First-principles data

BaBiF6 in C222 was studied in r²SCAN+rVV10, where its V/N equals 15.7 Å^3/atom.
Within r²SCAN, Co3S4 in P-3m1 is found to have an energy change from FM to the most stable non-FM ordering of -163 meV per magnetic atom.
BBi2CsS5 in C2/m (nonmagnetic calculation) was studied in r²SCAN+rVV10, where its V/N equals 26.0 Å^3/atom.
Within r²SCAN+U, LiMnO4 in Cmcm is found to have a ρ_calc of 2.93 g/cc and a decomposition energy ΔEd (compound minus competing phases) of 270 meV atom⁻¹.
Bi2Ge4LiMn6 in P6/mmm was studied in r²SCAN, where its net magnetization equals 0.00 μ_B/atom.
Within GGA-PBE, Zr2Sb in I4/mmm is found to have a ρ_calc of 7.40 g/cc, an energy of cohesion of 5.68 eV/atom and a DOS at the Fermi level of 0.82 per eV per atom.
Within the RPA on formation and cohesion (on PBEsol's orbitals), CoSiV in Pnma is found to have a RPA atomization energy per atom of 5.11 eV/atom.
Within r²SCAN+rVV10, BaPbTe2 in R-3m is found to have a ρ_calc of 6.44 g/cc and an energy of cohesion of 3.85 eV/atom.
Rb4RhO5 in I4 was studied in r²SCAN, where its calculated energy band gap equals 1.11 eV.
tetragonal BiCoO3 was studied in r²SCAN+rVV10, where its net magnetization equals 0.00 μ_B/atom.
Within r²SCAN, O4SSr in Cmcm is found to have a r2SCAN-calculated ε_inf of 2.47.
BrCl5Pt3 in C2/m was studied in HSE, where its calculated energy band gap equals 2.81 eV.